r2SCAN gives Li4TlSbO6 [C2, #5] an electron density of states mass of 0.47 m_e, an effective density of conduction states at 300 K of 8.2e+18 per cm³, a distance to the next conduction band of 2.98 eV, a hole mass of 2.7 m_e, a hole density of states mass of 5.1 m_e and an effective density of valence states at 300 K of 2.9e+20 per cm³.
r2SCAN+rVV10 gives Ga3AsTe2Se [Cm] an electron density of states mass of 0.14 m_e, an effective density of conduction states at 300 K of 1.4e+18 per cm³, a distance to the next conduction band of 0.65 eV, a hole mass of 0.50 m_e, a hole density of states mass of 1.1 m_e and an effective density of valence states at 300 K of 2.8e+19 per cm³.
r2SCAN gives Na2S [Pnma] an electron density of states mass of 0.29 m_e, an effective density of conduction states at 300 K of 3.8e+18 per cm³, a distance to the next conduction band of 1.72 eV, a hole mass of 1.7 m_e, a hole density of states mass of 2.8 m_e and an effective density of valence states at 300 K of 1.2e+20 per cm³.
r2SCAN+rVV10 gives C5H6N2 [P212121, #19] an electron density of states mass of 6.9 m_e, an effective density of conduction states at 300 K of 4.6e+20 per cm³, a distance to the next conduction band of 0.00 eV, a hole mass of 7.7 m_e, a hole density of states mass of 13 m_e and an effective density of valence states at 300 K of 1.1e+21 per cm³.